Computed values

crystal & space group & case & functional & remark & result \\
\hline
ThC & - & (001) film, about 8 Å thick, with Y for the outermost Th & HSE12s+SOC & - & calculated E$_{g}$ 0.00 eV \\
NiPd$_{5}$C$_{2}$ & No. 5 & - & PBEsol & - & formation energy per atom 0.14 eV/atom \\
Hf$_{4}$ZnAlN$_{2}$ & No. 187 & - & PET-OMat-S (machine-learned potential) & - & Voigt–Reuss–Hill shear modulus 82.29 GPa; Young's modulus E in the Hill approximation 206.4 GPa; elastic tensor component C$_{11}$ 260.5 GPa; elastic tensor component C$_{12}$ 80.47 GPa; elastic tensor component C$_{13}$ 89.41 GPa; elastic tensor component C$_{33}$ 222.5 GPa \\
MgSb$_{2}$F$_{8}$ & No. 12 & ultrathin sheet, 2-layer & r²SCAN+D3(BJ) & - & ionization energy 6.99 eV \\
Mg$_{6}$Ag$_{5}$Sn & No. 12 & point defect Va$_{Mg}$ (q = 0) (14-fold site), 24-site supercell, all Δμ = 0 relative to the elemental phases & HSE06 & doubtful: it includes the strain energy of another functional's geometry & E$_{form}$ 1.12 eV \\
CsRbCd$_{2}$SbAs & No. 1 & - & HSE06 & - & formation energy per atom -0.47 eV/atom \\
In$_{4}$GaNAs$_{4}$ & No. 82 & - & HSE06 & - & calculated E$_{g}$ 0.37 eV \\
Rb$_{2}$CdO$_{2}$ (001) surface & No. 60 & 9.4 Å thick & HSEsol & - & calculated E$_{g}$ 2.43 eV \\
A15 Nb$_{3}$Ge & No. 223 & point defect Al$_{Nb}$, site fraction 1/24 & PBEsol & - & energy of substitution -0.15 eV \\
K$_{3}$WO$_{3}$F$_{3}$ & No. 146 & point defect Va$_{K}$ (q = 0) (site 2 of 3), 30-site supercell, all Δμ = 0 relative to the elemental phases & r2SCAN & - & E$_{form}$ 5.69 eV \\
RaPdO$_{3}$ & No. 186 & point defect Cu$_{Pd}$, site fraction 1/6 & r2SCAN & - & lattice parameter a 5.853 angstrom; cell length c 5.239 angstrom; average nearest-neighbor distance at the 6-coordinate dopant site 1.956 angstrom; relative change in volume per atom -1.999 % \\
Pb4SnS5 & I4/m & (100) surface, 18.6 Å film & PBEsol & doubtful: the cells may differ in a second way, such as a distortion that only some of them made, so their differences needn't come from the stated change & ionization energy 4.37 eV \\
TaMoSi2C4 & P3m1 & - & PET-OMat-S (machine-learned potential) & - & K$_{0}$ 200 GPa \\
Cu2InBSe4 & I-4 & Cl substituting for Se, 1 in 20 & HSE06 & - & calculated widest band gap in the vicinity of the Fermi level 1.045 eV; calculated energy of the lowest unoccupied state relative to the highest occupied state 0.000 eV \\
Cs2MgCl4 & I4/mmm & (100) surface, 10.1 Å film & TPSS & - & ionization energy 5.67 eV \\
Y$_{2}$SnTe$_{4}$ (001) surface & No. 12 & 20.3 Å thick & PBEsol & - & E$_{vac}$ − E$_{CBM}$ 4.67 eV \\
SrZnO$_{2}$ (11$\bar{2}$0) surface & No. 166 & 7.6 Å thick & HSE06 & - & nearest-neighbor distance averaged over all atoms 1.918 angstrom; film thickness (nucleus to nucleus) 5.706 angstrom; shortest interatomic distance d$_{min}$ 1.744 angstrom \\
ordered Ga$_{0.75}$Al$_{0.25}$Sb & No. 6 & - & r²SCAN+rVV10 & - & calculated widest band gap in the vicinity of the Fermi level 0.494 eV; calculated energy of the lowest unoccupied state relative to the highest occupied state 0.494 eV \\
WO$_{3}$ & No. 113 & point defect Sc$_{W}$, site fraction 1/8 & DD-PBE0 & - & calculated energy of the lowest unoccupied state relative to the highest occupied state 1.451 eV; total magnetization of the cell 3 μB; maximum local spin moment 1.004 μB \\
Ga$_{7}$Te$_{10}$ & No. 155 & vanadium on the tellurium site (site 4 of 5), site fraction 1/20 & PBEsol & - & total magnetization of the cell 3 μB; maximum local spin moment 2.063 μB \\
Cu$_{2}$TeCl$_{6}$ & No. 148 & ultrathin sheet, 1-layer & mBEEF & doubtful: it includes the strain energy of another functional's geometry & formation energy per atom -0.64 eV/atom \\
Mn$_{2}$CoS$_{5}$O & No. 8 & - & HSE12s & - & maximum local spin moment 3.590 μB \\
TiNbMo5 & Fmm2 & (010) surface, 11.2 Å film & r²SCAN+SOC & - & workfunction 4.55 eV \\
YInSe$_{2}$ (11$\bar{2}$0) surface & No. 160 & 4.0 Å thick & HSE06 & - & E$_{surf}$ 0.42 J/m^2 \\
BaAg$_{2}$SnS$_{2}$Se$_{2}$ & No. 5 & point defect P$_{Se}$, site fraction 1/8 & r²SCAN+SOC & doubtful: it includes the strain energy of another functional's geometry & energy of substitution 1.67 eV \\
HfNiGa & No. 189 & - & PBEsol & - & mean density of states in a window of roughly ±0.4 eV centred on E$_{F}$ 0.410 states/eV per atom \\
In3GaAl3As7 & Imm2 & - & PBEsol & - & lattice parameter a 4.133 angstrom; b-axis length 4.136 angstrom; cell length c 40.91 angstrom \\
Ti$_{4}$SnN$_{2}$O (11$\bar{2}$0) surface & No. 187 & 7.6 Å thick & HISS & - & workfunction 3.42 eV \\
Ga$_{2}$Al$_{2}$N$_{3}$As & No. 1 & point defect Al$_{As}$ (q = 0) (next to 1 Al and 3 Ga), 32-atom simulation cell & r2SCAN & - & mean density of states in a window of roughly ±0.4 eV centred on E$_{F}$ 0.104 states/eV per atom \\
wurtzite BP & - & point defect Sb$_{P}$, site fraction 1/36 & LDA & doubtful: it includes the strain energy of another functional's geometry & energy of substitution 2.63 eV \\
HfTiTa2Ge2 & I4mm & Pb substituting for Ta, 1 in 10 & PBEsol & - & energy of substitution 2.79 eV \\
Ta$_{2}$WRu$_{9}$ & No. 123 & point defect Va$_{Ru}$ (q = 0) (site 3 of 4), 48-site supercell, all Δμ = 0 relative to the elemental phases & r²SCAN+SOC & doubtful: it includes the strain energy of another functional's geometry & E$_{form}$ 2.57 eV \\